Calculated properties

PBEsol+D3(BJ) run on ordered BeTe0.5S0.5 [No. 10] finished: bulk modulus = 42 GPa
r2SCAN+D3(BJ)-ATM run on BeTe4Zn3 [No. 115], under biaxial strain of -2.4% in the (100) plane finished: mean electronic relative permittivity = 7.612, long-wavelength refractive index (mean over directions) = 2.759
DFT (LDA) run on CsHO [No. 36], under biaxial strain of +1.5% in the (001) plane finished: energy relative to the unstrained cell = 1.057 meV/atom, mean in-plane stress, positive in tension = 0.703 GPa
PET-OMat-S (machine-learned potential) run on Cd3HgZn2Se6 [P3m1] finished: energy of formation = -0.56 eV/atom
DFT-r2SCAN run on Ba2CaNbO6 [No. 12], -4.5% [100] uniaxial strain, lateral dimensions fixed (remark: without LO-TO splitting) finished: top optical phonon = 786 cm-1
DFT-r2SCAN run on HfPdSi [No. 12] finished: transverse speed of sound in a polycrystal = 2.845 km/s, elastic Debye temperature = 374.4 K
Hartree-Fock run on YCuOSe [P4/nmm], at 5 GPa finished: computed band gap = 9.05 eV; vs expt.: YCuOSe (P4/nmm) at ambient pressure: optical gap 2.58 eV (polycrystal, bulk sample)
rSCAN run on Ag2SrTe2 [No. 164] finished: volume = 29.4 Å³/atom
DFT-r2SCAN run on AlHf2Rh6Sc3 [No. 71], under biaxial strain of -3.6% in the (010) plane finished: density of states within about 0.4 eV of the Fermi level = 0.440 states/eV per atom, energy relative to the unstrained cell = 4.769 meV/atom, mean in-plane stress, positive in tension = -2.805 GPa
WC run on Ca2MgSe3 [No. 164], cell parameters taken from Ca2MgS3 finished: computed band gap = 1.67 eV
DFT-r2SCAN run on F4KTl3 [No. 6] finished: volume = 21.2 Å³/atom
SG4 run on ordered ScAl0.5Ga0.5 [No. 123] finished: bulk modulus = 81 GPa
mBEEF run on ordered MgSe0.5Te0.5 [No. 160] finished: energy of formation = -1.20 eV/atom
DFT (LDA) run on ordered Hf1.5Ti0.5Rh [No. 99], under biaxial strain of -0.75% in the (001) plane finished: density of states within about 0.2 eV of the Fermi level = 0.693 states/eV per atom
HSE12s run on Nb7Ta2 [No. 12], under biaxial strain of -2% in the (100) plane finished: density of states within about 0.2 eV of the Fermi level = 1.210 states/eV per atom, energy relative to the unstrained cell = 7.812 meV/atom, mean in-plane stress, positive in tension = -3.142 GPa
SCAN run on NTiV [No. 129] finished: energy of formation = -1.38 eV/atom
DFT-r2SCAN run on CaTiF6 [Fm-3m], +2% uniaxial strain along [110] finished: static permittivity = 5.9
DFT-r2SCAN run on Mg6PdRh2 [No. 164] finished: energy of formation = -0.44 eV/atom
DFT-r2SCAN run on F6PbSr [No. 148], strained +6.75% in shear between [1-100] and [11-20] finished: mean distance to the nearest neighbour = 2.113 Å, shortest distance from Pb to its first shell of neighbours = 2.066 Å, longest distance from Pb to its first shell of neighbours = 2.077 Å
DFT-PBEsol run on Ge2Ru [No. 12], under 20 GPa finished: lowest optical phonon at the zone centre (negative if imaginary) = 143.0 cm⁻¹
optB88-vdW run on Se2Ta [No. 166], strained +3.38% in shear between [1-100] and [11-20] finished: density of states within about 0.2 eV of the Fermi level = 0.573 states/eV per atom, mean Fermi velocity = 4.742 10⁵ m/s
r2SCAN+rVV10 run on InSb2ScTe6 [No. 160] finished: density = 6.095 g/cm³, mean distance to the nearest neighbour = 2.959 Å, lattice constant a = 4.232 Å, lattice constant c = 61.61 Å, mean distance from the In site to its 6 nearest neighbours = 3.027 Å
DFT-PBEsol run on Al2B6Ga [No. 166] finished: bulk modulus = 181 GPa
r2SCAN-L run on WNi2 [Cmcm] finished: density of states within about 0.2 eV of the Fermi level = 0.446 states/eV per atom